Computed values

Compound & Functional & Remark & Result \\
\hline
single Rh atom adsorbed on Ru(0001) with a monolayer of H in the fcc hollow sites & r2SCAN+rVV10 & this method missed its lab check on barriers; it has partly or wholly broken a bond of the surface & surface migration energy by the hopping mechanism, easiest direction 0.431 eV \\
single Cu adatom on the Ta(110) surface alloy with 25 at.% Pd in the outermost layer & r2SCAN+rVV10 & not checked against measurements; the added element's arrangement is assumed & surface migration energy by the hopping mechanism, easiest direction 0.423 eV \\
isolated Ru adatom on Cu(111) under 3% biaxial tensile strain & DFT-PBEsol & not checked against measurements & surface migration energy by the hopping mechanism, easiest direction 0.016 eV \\
a single Cu adatom on two layers of pseudomorphic Ir on Rh(111) & RPBE & not checked against measurements; the added element's arrangement is assumed & surface migration energy by the hopping mechanism, easiest direction 0.129 eV \\
single Cu adatom on the Co(0001) surface alloy with 25 at.% Bi in the outermost layer & RPBE & not checked against measurements; the adatom is metastable, as it's lower once it enters or rearranges the surface; the added element's arrangement is assumed & surface migration energy by the hopping mechanism, easiest direction 0.417 eV; adatom–surface atom exchange barrier, E$_{ex}$ 0.669 eV \\
single Mo adatom on a pseudomorphic two-layer W film on Mo(110) & DFT-PBEsol & not checked against measurements; the added element's arrangement is assumed & surface migration energy by the hopping mechanism, easiest direction 0.801 eV \\
isolated W adatom on W(110) with 0.25 ML of Mg substituted into the surface layer & r2SCAN+rVV10 & not checked against measurements; the added element's arrangement is assumed & surface migration energy by the hopping mechanism, easiest direction 2.746 eV; adatom–surface atom exchange barrier, E$_{ex}$ 2.526 eV \\
a single Si adatom on TiN(111), with a full layer of O in the places of the next N & r2SCAN+rVV10 & this method missed its lab check on barriers; an idealized termination & surface migration energy by the hopping mechanism, easiest direction 0.270 eV \\
single Pd adatom on the Ag(111) surface & RPBE & the same calculation in r2SCAN+rVV10 missed its lab check on barriers & surface migration energy by the hopping mechanism, easiest direction 0.045 eV \\
individual Au adatom on the (111) face of gold & r2SCAN+rVV10 & this method missed its lab check on barriers & surface migration energy by the hopping mechanism, easiest direction 0.131 eV \\
a single Cu adatom on Ir(100) & r2SCAN+rVV10 & this method missed its lab check on barriers & surface migration energy by the hopping mechanism, easiest direction 0.722 eV \\